Calculations on wurtzite GaN with 8.33% La on the cation sublattice (0 GPa, Ga44La4N48 quasirandom supercell, single configuration, one polar domain) with DFT (LDA) (remark: not checked against measurements) yield a C11 of 306 GPa, a C12 of 134 GPa, a C13 of 108 GPa, a C33 of 339 GPa and a C44 of 79 GPa.

With rev-vdW-DF2, we obtain for CH3C(C)NC adsorbed on Co/Si-terminated CoSi(100) a nearest-neighbour C_ads–Co_surf distance of 1.79 Å, a nearest-neighbour C_ads–Si_surf distance of 1.83 Å, a longest C–N bond in the adsorbed species of 1.41 Å, a longest C-C bond length in the adsorbate of 1.51 Å and an intra-adsorbate C–H bond length of 1.10 Å.

With DFT-PBEsol, we obtain for AlPtZr (space group P-62c) (DFT-r2SCAN optimised crystal structure) an average carrier speed at the Fermi level of 2.17 ×10⁵ m/s.

With DFT (LDA), we obtain for monoclinic (P21/c) Hf0.5Zr0.5O2 with Sc on 3.12% of the cation sites and P on 3.12% of the cation sites (stress-free, one quasi-random Hf15Zr15ScPO64 cell) (remark: not checked against measurements) a mean electronic dielectric constant of 5.06.

Calculations on the gas-phase reaction CrBr3 → CrBr2 + Br with a collision-limit estimate on ωB97M-V//PBE0-D3(BJ) (remark: not checked against measurements) yield an upper bound on log10(k∞/s⁻¹) at 200 °C of -5.2, an upper bound on log10(k∞/s⁻¹) at 300 °C of -1.3 and an upper bound on log10(k∞/s⁻¹) at 400 °C of 1.4.

With DFT-r2SCAN, we obtain for an O atom (bonded to 3 Ga; 2.83 Å from the defect) at interstitial H (charge -1; as a hydroxyl; nearest metals Zn at 2.4 Å, Ga at 2.4 Å, Ga at 2.9 Å, Ga at 3.1 Å and Ga at 3.6 Å) in amorphous Ga-Zn-O with Ga:Zn = 5:1 (remark: such values missed their lab check; a learned potential made the glass; metals trap two of the electrons, and in HSE06 such forms are almost never as stable as charge +1; includes a lasting rearrangement of the glass) a nuclear quadrupole coupling constant C_Q of ¹⁷O of 5.84 MHz and a quadrupolar asymmetry parameter η_Q of 0.22.

Calculations on Pt single atom on a free-standing 1H-MoSe2 monolayer with a single O-for-Se substitution in the top Se layer with HSE06+rVV10 on r2SCAN+rVV10 geometries (remark: the same calculation in r2SCAN+rVV10 missed its lab check) yield an E_bind at the most favourable binding site, free-atom reference, positive when bound of 2.83 eV, an E_TS (through-sheet penetration, free atom = 0) of -0.87 eV, a most favourable site energy, adatom on the perfect sheet taken as zero of 0.01 eV and a saddle-point energy for permeation through the sheet, relative to an adatom on the pristine sheet of 1.96 eV.

Calculations on gallium atom replacing sulfur in a free-standing 2H-WS2 monolayer with rev-vdW-DF2 (remark: a lower bound, as the guest's own compounds aren't counted; not checked against measurements) yield a W-rich formation energy for charge state q = 0, with gallium supplied from solid Ga of 2.17 eV and a S-rich formation energy for charge state q = 0, with gallium supplied from solid Ga of 3.42 eV.

Calculations on a parallel bilayer of ZrS2 on H-MoTe2 sliding from AbA BcA to AbA CaB stacking (anion positions in capital letters, lowest plane first, strained to remove the lattice mismatch) with DFT (LDA) (remark: not checked against measurements; rough, as the gap is nearly or fully closed) yield a change in the electrostatic potential step (top vacuum minus bottom vacuum) of 75.8 mV, a switchable 2D polarisation (half the magnitude of the change in vertical dipole per unit area) of 0.336 pC/m, a sliding barrier (out of AbA BcA stacking) of 52.93 meV per unit cell, a sliding barrier per area (out of AbA BcA stacking) of 4.909 meV/Å², an interlayer slip barrier from AbA CaB stacking of 0.69 meV per unit cell and a peak interlayer shear stress (out of AbA BcA stacking) of 812 MPa.

With ωB97M-V/SMD//B3LYP-D4, we obtain for the aqueous cleavage of the Ga-N bond of Ga(OH)2(H2O)-NHGa(OH)2(H2O) (a cluster model of GaN) by oxalic acid (3 further explicit waters, etchant at 1 mol/L, a path on which the metal first binds the new group) (remark: this method missed its lab check; rough, as its top isn't a saddle; the metal has fewer neighbors than in many solids, so may react far more easily than its film; the metal may hold too few waters; ωB97M-V's barriers on metals are below measured ones; forms with a further bridge, which can be much lower, were left out) a largest free energy barrier at 25 °C measured from the reactants or any preceding minimum of 59.9 kJ mol⁻¹ and a lg(k/s⁻¹) per bond from Eyring theory at 25 °C and c(etchant) = 1 mol/L of 2.3.

Calculations on the reaction Si-H* + MoCl5 → Si-Cl* + MoHCl4 on 2×1-reconstructed Si(100) with both atoms of each dimer terminated by one H apiece (supercell area 1.18 nm², p_gas = 10 Pa) with transition-state theory on rev-vdW-DF2//r2SCAN+rVV10 (remark: this method missed its lab check on sticking probabilities) yield a log10 of the net rate per site in s⁻¹ at 150 °C, ignoring competing reactions of -0.5, a log10 of the net rate per site in s⁻¹ at 250 °C, ignoring competing reactions of -0.5, a log10 of the net rate per site in s⁻¹ at 350 °C, ignoring competing reactions of -0.5 and a log10 of the net rate per site in s⁻¹ at 450 °C, ignoring competing reactions of -0.5.

With ωB97M-V//ωB97X-D3(BJ), we obtain for gaseous SnH3(SH) (name: trihydrido(sulfanyl)tin) an energy of the optimised cation relative to the vertically ionised molecule of -0.33 eV.

With detailed balance with unit sticking on optB88-vdW//rev-vdW-DF2, we obtain for MoO2Cl2 adsorbed on Si-terminated Mo5Si3(110) (remark: the same calculation in rev-vdW-DF2 missed its lab check on binding energies) a log10 of the thermal desorption rate constant k_des in s⁻¹ at 200 °C of -7.5, a log10 of the thermal desorption rate constant k_des in s⁻¹ at 300 °C of -2.9 and a log10 of the thermal desorption rate constant k_des in s⁻¹ at 400 °C of 0.3.

With DFT-HSE06, we obtain for Br on Se's site in free-standing monolayer 2H-MoSe2 (remark: such sites, shapes and spins missed their lab check) a total magnetic moment (spin only) in charge state -1 of 2 Bohr magnetons, a nearest-neighbour Br–Mo distance in charge state -1 of 2.69 Å and a Bader charge of the Br atom in charge state -1 of -0.49 e.

With r2SCAN+rVV10, we obtain for planar-constrained hexagonal h-GaN with 16.7% of the cations replaced by Lu (wz (0001) in-plane lattice, ε_∥ = -3%, 1 SQS, Ga40Lu8N48) (remark: not checked against measurements) a relative energy with respect to the wurtzite film of 578.3 meV per formula unit.

With r2SCAN + Boltzmann transport with a constant mean free path, we obtain for Ba2PdP3 (space group P21/c) (r2SCAN structure, axes a < b < c) (remark: this method missed its lab check; without dispersion, so weakly bound layers or chains may lie too far apart; a component's sign depends on the scattering that is assumed; the bands' parts of the mean Hall coefficient nearly cancel, so unequal scattering could change even its sign; so anisotropic that a polycrystal's value can lie far from the mean) an ordinary Hall effect (OHE) coefficient averaged over orientations at 295 K (weak field, negative for electrons) of 0.335 ×10⁻¹⁰ m³/C.

Calculations on an H atom (of a hydroxyl; nearest O at 0.966 and 2.08 Å; its O has Ga at 1.84 Å (which has 4 O), In at 2.21 Å (6 O)) at interstitial H (charge -1; as a hydroxyl; nearest metals Ga at 2.3 Å, In at 2.7 Å, In at 2.7 Å, Zn at 3.1 Å and In at 3.2 Å) in non-crystalline In–Ga–Zn oxide with [In]:[Ga]:[Zn] = 3:1:2 with HSE06 on r2SCAN geometries (remark: such values missed their lab check, which had only other elements; a learned potential made the glass; metals trap two of the electrons, and in HSE06 such forms are almost never as stable as charge +1; includes a lasting rearrangement of the glass) yield an electric quadrupole coupling constant C_Q of the ²H nucleus of 0.297 MHz and a quadrupolar asymmetry parameter η_Q of 0.04.

Calculations on acetylacetone (enol) adsorbed on hydroxylated monoclinic HfO2(-111), with 2.3 terminal OH, 2.3 bridging OH and 2.3 H2O per nm² (molecular adsorption, coverage 0.76 nm⁻²) with r2SCAN+rVV10 (remark: at best metastable, as a reacted form is lower in r2SCAN+rVV10) yield a net Bader charge of the adsorbate of 0.04 e and a VL shift upon adsorption of -1.09 eV.

With optB88-vdW on rev-vdW-DF2 geometries, we obtain for an ordered monolayer of the aminosilane C10H17NSi (O-H* + R-SiMe2(NMe2) → O-SiMe2R* + HNMe2, R = phenyl) on hydroxylated α-Al2O3(0001), with 15.3 bridging OH per nm² (remark: not checked against measurements; a small difference, which magnifies errors) a differential reaction energy per molecule from 2.04 to 2.56 molecules/nm² (negative = favorable) of 0.8 eV.

With PBEsol ΔSCF on r2SCAN geometries, we obtain for oxygen replacing carbon next to a missing carbon atom in 4H-silicon carbide (4H polytype, charge +2, on the C site with 4 Si at 1.89 Å and the C site with 4 Si at 1.88 to 1.90 Å, atom: O with 3 Si at 1.83 to 1.86 Å, part of the defect) (remark: such values missed their lab check) an O 1s core-level shift with respect to O_C in the +2 charge state of -0.40 eV.

Calculations on the tungsten–gold neutral-atom pair in isolation (lowest state found, φ defined by V(r) = (Z_1Z_2e²/4πε_0r)φ(r)) with scalar-relativistic r2SCAN (remark: not checked against measurements; lacks spin-orbit coupling, which matters here) yield a Coulomb screening factor for atoms 1.1 Å apart of 0.00252, a Coulomb screening factor for atoms 1.2 Å apart of 0.00172, a Coulomb screening factor for atoms 1.3 Å apart of 0.00118, a Coulomb screening factor for atoms 1.4 Å apart of 0.000804, a Coulomb screening factor for atoms 1.5 Å apart of 0.000543 and a Coulomb screening factor for atoms 1.6 Å apart of 0.000355.

With HSE06 on r2SCAN geometries, we obtain for a Ga atom (bonded to 5 O; 3.67 Å from the defect) at an O vacancy (charge 0; the missing O was bonded to 2 Ga; nearest metals Ga at 1.3 Å, Ga at 1.6 Å, Ga at 3.0 Å, Ga at 3.5 Å and Ga at 3.7 Å) in amorphous Ga2O3 (remark: such values missed their lab check; a learned potential made the glass; includes a lasting rearrangement of the glass) a ⁷¹Ga quadrupolar coupling constant C_Q of 19.0 MHz.

With HSE06 on r2SCAN geometries, we obtain for F-43m SiGe with [B_Si] = 1.5×10²¹ cm⁻³ (6.25% of Si sites) (ordered alloy, periodically repeated neutral dopants, lattice constants fixed at the undoped r2SCAN values, no SOC) (remark: this method missed its lab check) a calculated doping-induced band gap change between the host-like band edges of -0.055 eV.

With DFT-r2SCAN, we obtain for La/Ta co-doped tetragonal Hf0.5Zr0.5O2 (P42/nmc) with 6.25% La and 6.25% Ta on the cation sites (fully relaxed, single Hf14Zr14La2Ta2O64 SQS) (remark: the same calculation in r2SCAN+rVV10 missed its lab check) an energy referenced to the polar Pca21 structure of 27.3 meV per formula unit.

With r2SCAN+rVV10, we obtain for initially bare Si0.5Ge0.5(100), with buckled dimers (p(2×2)), after adsorbing 6.5 Br per nm² (surface area of 1.23 nm² per cell) (remark: one random arrangement of the alloy; this method missed its lab check on level shifts) a vacuum level shift relative to the unmodified surface, referenced to the electrostatic potential deep in the slab of 0.75 eV.

Calculations on the gas-phase protolysis RhCp(CO)2 + HCOOH → Rh(HCOO)(CO)2 + CpH with PW6B95-D3(BJ)//ωB97X-D3(BJ) (remark: the same calculation in ωB97M-V missed its lab check on transition metals' reaction enthalpies) yield an enthalpy change of the reaction at 298 K of 70.4 kJ mol⁻¹.

With LAK + a Boltzmann-Landauer line model, we obtain for a polycrystalline fluorite CoSi2 interconnect line with no liner (trench aspect ratio (depth:width) of 2, 295 K, walls fully diffuse, grain size = linewidth) (remark: not checked against measurements; some of the line model's inputs missed their lab checks; the grain boundaries' resistance may not be converged; a grain boundary is taken without spin, though a magnetic state lies lower; the grain boundaries' resistance may depend on the cell) a line resistance per unit length at 8 nm trench width of 3880 Ω/μm, a line resistance per unit length at 10 nm trench width of 2080 Ω/μm, a line resistance per unit length at 15 nm trench width of 690 Ω/μm, a line resistance per unit length at 20 nm trench width of 322 Ω/μm and a line resistance per unit length at 50 nm trench width of 32.7 Ω/μm.

With DFT-r2SCAN, we obtain for an O atom (bonded to 3 Ga; 2.92 Å from the defect) (the higher in coupling of 2 such) at an O vacancy holding two H (charge +2; as one H on metal and a hydroxyl; the missing O was bonded to 1 In and 2 Ga; nearest metals Ga at 1.8 Å, In at 2.1 Å, Ga at 2.2 Å, In at 3.3 Å and Ga at 3.6 Å) in amorphous In-Ga-O with In:Ga = 1:2 (remark: such values missed their lab check; a learned potential made the glass; the structure isn't a minimum in HSE06) a nuclear quadrupole coupling constant C_Q of ¹⁷O of 6.48 MHz and a quadrupolar asymmetry parameter η_Q of 0.17.

Calculations on an ordered monolayer of the amine C6H7N (R-NH2 → RNH2*, R = phenyl) on pristine W(110) (Γ = 4.04 molecules nm⁻², 2/cell) with rev-vdW-DF2 (remark: this kind of calculation missed its lab check; such changes were mostly too negative) yield a ΔΦ of -2.13 eV.

With transition-state theory on optB88-vdW//r2SCAN+rVV10, we obtain for RuO4 adsorbed on a full inhibitor layer of isopropanol (bound by iPrOH → C3H7O* + ½ H2; 5.0 per nm²) on clean TiN(100) surface (A = 1.78 nm² per cell) (remark: not checked against measurements; with estimated vibrations) a molecular desorption activation energy from the local Arrhenius slope at 250 °C of 4.11 eV, a lg(k_des/s⁻¹), molecular desorption, T = 150 °C of -31.2, a lg(k_des/s⁻¹), molecular desorption, T = 250 °C of -21.8 and a lg(k_des/s⁻¹), molecular desorption, T = 350 °C of -15.4.

With r2SCAN+rVV10, we obtain for a substrate-free Hf0.5Zr0.5O2 film 8 cation layers thick, cut parallel to the (011) plane of the monoclinic P21/c crystal (interleaved Hf and Zr planes, top and bottom surfaces each with 3 H2O adsorbed per 38 Å² cell) (remark: not checked against measurements; sensitive to the arrangement of H) a size of the vacuum-level shift from one face to the other of 0.05 eV and an ionisation potential shift relative to the clean slab (measured from the bulk valence band maximum, averaged over the two faces) of -0.37 eV.

Calculations on N on O's site in a stack of amorphous HfO2 between Pt(111) electrodes (0.9 Å from the electrode's outer plane at interface 1, at a site bonded to 2 Hf + 1 Pt, 9.9×10¹³ per cm²) with LAK (remark: one site in one model; the defect moves or rebonds away from this site; run without spin) yield a Bader electron transfer from the defect to the electrode of -0.08 and a Bader partial charge of N of -0.97 e.